* Al₆Ru₂W (space group Fmmm): PBEsol density of states within about 0.2 eV of the Fermi level 0.731 states/eV per atom
* As₂TiV (space group Pmc2₁): r2SCAN density of states within about 0.2 eV of the Fermi level 0.834 states/eV per atom, shear modulus (Hill average) 73.26 GPa, Young's modulus (Hill average) 183.6 GPa, Poisson's ratio (Hill average) 0.253, longitudinal speed of sound in a polycrystal 5.929 km/s, transverse speed of sound in a polycrystal 3.410 km/s
* Nb₃Ru₄Sn (space group R3̄m): r2SCAN (remark: doubtful: the average over energy may be far from the value at the Fermi level itself, and can even change the other way) density of states within about 0.2 eV of the Fermi level 1.147 states/eV per atom
* IrMgMnPt (space group F4̄3m): LDA (VWN) (remark: not the ground state) density of states within about 0.2 eV of the Fermi level 0.653 states/eV per atom, mean Fermi velocity 2.223 10⁵ m/s, spin polarisation near the Fermi level 74.72 %, largest spin moment on one atom 3.429 μB
* HgPb₂SnTe₄ (space group P2/m): r2SCAN density of states within about 0.2 eV of the Fermi level 0.218 states/eV per atom
* TiAl3-type InPd₃ (space group I4/mmm), uniaxial strain ε = -3% along [100]: AM05 density of states within about 0.2 eV of the Fermi level 0.467 states/eV per atom, mean Fermi velocity 5.788 10⁵ m/s
* GaMoO₄ (space group Cmmm): PBEsol density of states within about 0.2 eV of the Fermi level 0.245 states/eV per atom, shear modulus (Hill average) 111.4 GPa, Young's modulus (Hill average) 287.4 GPa, Poisson's ratio (Hill average) 0.290, longitudinal speed of sound in a polycrystal 7.862 km/s, transverse speed of sound in a polycrystal 4.279 km/s
* HfCo2Sn (space group Fm-3m), on the lattice of TiCo2Sn: rSCAN density of states within about 0.2 eV of the Fermi level 0.174 states/eV per atom, mean Fermi velocity 5.509 10⁵ m/s, spin polarisation near the Fermi level 99.97 %, largest spin moment on one atom 1.133 μB
* In₂Lu₆Pd (space group P6̄2m), in the Y₆PdIn₂ lattice: LAK density of states within about 0.2 eV of the Fermi level 0.992 states/eV per atom
* CGeZr₂ (space group P6₃/mmc), in the Zr₂PbC lattice: BEEF-vdW density of states within about 0.2 eV of the Fermi level 0.481 states/eV per atom
* Ga₂InLaPd (space group Imm2), (100) plane strained biaxially by +4.5%, remaining dimensions unchanged: r2SCAN density of states within about 0.2 eV of the Fermi level 0.499 states/eV per atom, energy relative to the unstrained cell 46.20 meV/atom, mean in-plane stress, positive in tension 6.852 GPa
* Ti2MnPt2CoAl2 (space group P-4m2): PBEsol density of states within about 0.2 eV of the Fermi level 0.657 states/eV per atom, spin polarisation near the Fermi level -21.98 %, largest spin moment on one atom 0.990 μB